DFT results

Ni, Zn_Ni defect, 1 of 27 replaced; GGA-PBEsol (remark: doubtful); total spin moment ms of the cell: 15.79 μB